Computed values

formula  case  theory  remark  thermochemical threshold energy at 0 K [eV]
dissociative ionization of gaseous TiCl$_{4}$(OH$_{2}$) by electron impact to give TiCl$_{4}$ + H$_{2}$O⁺ + 2 e⁻  -  PBE0-D3(BJ)//ωB97X-D3(BJ)  not checked against measurements  12.70
the gas-phase dissociative electron attachment e⁻ + Ir(O2CH)3 → Ir(O2CH)2 + O2CH⁻  -  ωB97M-V//ωB97X-D3(BJ)  not checked against measurements  -0.08
gas-phase dissociative electron attachment e⁻ + nBuOH → nPr + CH2OH⁻  parent molecule: 1-butanol  PBE0-D3(BJ)//ωB97X-D3(BJ)  not checked against measurements  3.88
gas-phase ion-pair formation e⁻ + α-terpinene → C9H13⁺ (SMILES C[CH]C1=CC=C(C)CC1) + CH3⁻ + e⁻  parent molecule: 1-isopropyl-4-methyl-1,3-cyclohexadiene  CCSD(T)//ωB97X-D3(BJ)  not checked against measurements  9.21
gas-phase reaction e + W(C$_{6}$H$_{6}$) → W⁺ + C$_{6}$H$_{6}$ + 2e  -  CCSD(T)//ωB97X-D3(BJ)  not checked against measurements; some of this molecule's thresholds have a large triples correction; a ground state's spin is unsure  9.78
I-loss channel forming LuI⁻ in DEA to gaseous LuI$_{2}$  -  ωB97M-V//ωB97X-D3(BJ)  not checked against measurements; includes a large, rough spin-orbit shift  2.60
gas-phase dissociative electron attachment e⁻ + NHEt → NEt⁻ + H  parent molecule: ethylaminyl radical  CCSD(T)//ωB97X-D3(BJ)  not checked against measurements; spin-contaminated  3.42
the gas-phase dissociative electron attachment e⁻ + ReO2Cl2 → ReO2Cl + Cl⁻  -  B2GP-PLYP-D3(BJ)//ωB97X-D3(BJ)  not checked against measurements  -0.28
gas-phase dissociative ionization e⁻ + HfF4(OMe2) → HfF3(OMe2)⁺ + F + 2 e⁻  -  ωB97M-V//ωB97X-D3(BJ)  not checked against measurements  12.61
the gas-phase dissociative electron attachment e⁻ + Ag(CO) → Ag⁻ + CO  -  B2GP-PLYP-D3(BJ)//ωB97X-D3(BJ)  not checked against measurements  -1.09
F⁻ formation from gaseous CHFBrI by electron-induced ion-pair dissociation, leaving CHBrI⁺  -  PBE0-D3(BJ)//ωB97X-D3(BJ)  not checked against measurements  9.14
the gas-phase dissociative ionization e⁻ + InCl2(NSi2H6) → InCl(NSi2H6)⁺ + Cl + 2 e⁻  -  PBE0-D3(BJ)//ωB97X-D3(BJ)  not checked against measurements  11.12
electron-impact cracking of BHCl$_{2}$ gas to BHCl⁺ + Cl + 2e⁻  -  r2SCAN-D4//ωB97X-D3(BJ)  not checked against measurements  12.87
gas-phase dissociative electron attachment e⁻ + SiMe3(NHSiMe3) → SiMe2(NHSiMe3) + CH3⁻  -  PBE0-D3(BJ)//ωB97X-D3(BJ)  not checked against measurements  3.85
gas-phase ion-pair formation e⁻ + Ta(O)Me → TaO⁺ + CH3⁻ + e⁻  -  r2SCAN-D4//ωB97X-D3(BJ)  not checked against measurements  10.63
gas-phase dissociative ionization e⁻ + CuCp(N2) → Cu(N2) + Cp⁺ + 2 e⁻  -  PBE0-D3(BJ)//ωB97X-D3(BJ)  not checked against measurements; a ligand is only loosely held, with no true bond  11.55
gas-phase dissociative electron attachment e⁻ + SiMe2(NCO) → SiMe2 + NCO⁻  -  r2SCAN-D4//ωB97X-D3(BJ)  not checked against measurements  0.95
gas-phase dissociative ionization e⁻ + Mo(iPr)Cl5 → Mo(iPr)Cl4 + Cl⁺ + 2 e⁻  -  PBE0-D3(BJ)//ωB97X-D3(BJ)  not checked against measurements  14.46
gas-phase dissociative attachment of an electron to Zn(OAc)$_{2}$ (ionic fragment: rearranged Zn(OAc)⁻, neutral fragment: OAc)  -  B2GP-PLYP-D3(BJ)//ωB97X-D3(BJ)  not checked against measurements  2.62
electron-impact cracking of SbOCl$_{2}$ gas to SbOCl⁺ + Cl + 2e⁻  -  B2GP-PLYP-D3(BJ)//ωB97X-D3(BJ)  not checked against measurements  11.62
dissociative ionization of gaseous Si(CF$_{3}$)$_{4}$ by electron impact to give Si(CF$_{3}$)$_{3}$ + CF$_{3}$⁺ + 2 e⁻  -  PBE0-D3(BJ)//ωB97X-D3(BJ)  not checked against measurements  12.39
the gas-phase ion-pair formation e⁻ + NbO2F → NbO2⁺ + F⁻ + e⁻  -  r2SCAN-D4//ωB97X-D3(BJ)  not checked against measurements  10.68
gas-phase dissociative electron attachment e⁻ + PH2(OEt) → PH2⁻ + OEt  -  PBE0-D3(BJ)//ωB97X-D3(BJ)  not checked against measurements; a structure keeps a stray imaginary mode  2.02
gas-phase ion-pair formation e⁻ + EtOH → OEt⁺ (rearranged) + H⁻ + e⁻  parent molecule: ethanol  B2GP-PLYP-D3(BJ)//ωB97X-D3(BJ)  not checked against measurements  10.09
gas-phase dissociative electron attachment e⁻ + GaMe2Cl → GaMe2 + Cl⁻  -  PBE0-D3(BJ)//ωB97X-D3(BJ)  not checked against measurements  1.14
O-loss channel forming IrO(OH)$_{2}$⁻ in DEA to gaseous IrO$_{2}$(OH)$_{2}$  -  CCSD(T)//ωB97X-D3(BJ)  not checked against measurements; some of this molecule's thresholds have a large triples correction; a ground state's spin is unsure  1.30
dissociative electron attachment to gas-phase Li(O$_{2}$CH) giving Li⁻ + O$_{2}$CH  -  r2SCAN-D4//ωB97X-D3(BJ)  not checked against measurements  4.52
the gas-phase dissociative electron attachment e⁻ + MoEtCl → MoCl⁻ + C2H5  -  CCSD(T)//ωB97X-D3(BJ)  not checked against measurements; a ground state's spin is unsure  1.33
reaction RhF$_{2}$(NH$_{2}$)(g) + e⁻ → RhF$_{2}$⁻(g) + NH$_{2}$⁺(g) + e⁻  -  B2GP-PLYP-D3(BJ)//ωB97X-D3(BJ)  not checked against measurements; a ground state's spin is unsure  10.29
gas-phase dissociative ionization e⁻ + MgCp(NHMe) → Mg(NHMe)⁺ + Cp + 2 e⁻  -  r2SCAN-D4//ωB97X-D3(BJ)  not checked against measurements  10.51
gas-phase dissociative electron attachment e⁻ + NiCp2 → NiCp + Cp⁻  -  B2GP-PLYP-D3(BJ)//ωB97X-D3(BJ)  not checked against measurements  1.17
reaction CH$_{2}$FCHF$_{2}$(g) + e⁻ → CHF$_{2}$CH$_{2}$⁺(g, rearranged) + F⁻(g) + e⁻  parent molecule: 1,1,2-trifluoroethane  ωB97M-V//ωB97X-D3(BJ)  not checked against measurements  8.88